Calculated properties

hydroxyl-covered α-phase Al2O3(0001), terminal OH 5.1 nm⁻², bridging OH 5.1 nm⁻², etch step *Al + *OH + HI(g) → *Al-I + H2O(g) (HI turning OH into H2O), 1.37 nm² surface cell by r²SCAN+rVV10 (remark: the saddle covers only a later part of the step; the saddle may be that of another motion; so low a frequency is only rough) → lower bound on the transition state's imaginary frequency 24 cm-1
hydroxylated α-cristobalite SiO2(101) (single silanols, 4.9 OH/nm²), reaction O-SiH3* + Me2NNH2 → O-SiH2(NHNMe2)* + H2 (co-reactant's ligand exchange; following O-H* + SiH3(NiPr2) → O-SiH3* + HNiPr2; the grafted Si is bonded to one O of the surface), 1.63 nm² supercell by r²SCAN+rVV10 → lower bound on the transition state's imaginary frequency 685 cm-1
bare β-Si3N4(0001), reaction ZrCl4 → ZrCl3* + Cl* (dissociative adsorption), 1.50 nm² supercell by r²SCAN+rVV10 (remark: other bonds change too; so low a frequency is only rough) → lower bound on the transition state's imaginary frequency 186 cm-1